First-principles data

According to r2SCAN-D4//ωB97X-D3(BJ), the gas-phase dipolar dissociation e⁻ + Mo(CO)₂(NH₃) → Mo(CO)(NH₃)⁻ + CO⁺ + e⁻ (remark: not checked against measurements; the double hybrid and the other functionals disagree; a ground state's spin is unsure) has a thermochemical threshold energy at 0 K of 15.37 eV.
At the ωB97M-V//ωB97X-D3(BJ) level, the gas-phase ion-pair formation e⁻ + ZrMe(OMe) → Zr(OMe)⁺ + CH3⁻ + e⁻ (remark: not checked against measurements; a ground state's spin is unsure) shows a thermochemical threshold energy at 0 K of 8.71 eV.